{"formula": "Ni7Zn3", "sg": "Cmmm", "xc": "r2SCAN meta-GGA", "density ρ [g/cm³]": 9.06, "decomposition energy (negative if stable) [meV/atom]": 29, "cohesive energy [eV per atom]": 3.82, "total DOS at the Fermi energy [per eV per atom]": 0.68}
{"formula": "stannite-type Cu2HgSiTe4", "xc": "r2SCAN meta-GGA", "density ρ [g/cm³]": 6.42, "decomposition energy (negative if stable) [meV/atom]": -2, "cohesive energy [eV per atom]": 2.90, "measured": "density = 6.551 g/cm³ (stannite, 300 K, X-ray)"}
{"formula": "NaAu4In2", "sg": "I4/mmm", "xc": "MS2", "density ρ [g/cm³]": 12.40, "total DOS at the Fermi energy [per eV per atom]": 0.33}
{"formula": "Ba2Pt3O8", "sg": "C2/m", "xc": "r2SCAN meta-GGA", "density ρ [g/cm³]": 8.22, "decomposition energy (negative if stable) [meV/atom]": 36, "cohesive energy [eV per atom]": 4.82}
{"formula": "trigonal RbSr2CmSn12O16", "sg": "P3, trigonal", "xc": "r2SCAN meta-GGA", "density ρ [g/cm³]": 6.01, "decomposition energy (negative if stable) [meV/atom]": 70, "cohesive energy [eV per atom]": 4.68}
{"formula": "orthorhombic DyTm3O6", "sg": "Ibca, orthorhombic", "xc": "r2SCAN meta-GGA", "density ρ [g/cm³]": 8.94, "decomposition energy (negative if stable) [meV/atom]": 3}
{"formula": "rhombohedral TiPt6Sb", "sg": "R-3m, rhombohedral", "case": "no spin", "xc": "r2SCAN meta-GGA", "density ρ [g/cm³]": 17.50, "cohesive energy [eV per atom]": 5.68, "total DOS at the Fermi energy [per eV per atom]": 0.594}
{"formula": "CsMoTcO7", "sg": "Pmn21", "xc": "r2SCAN+U+rVV10", "density ρ [g/cm³]": 4.67, "decomposition energy (negative if stable) [meV/atom]": 33}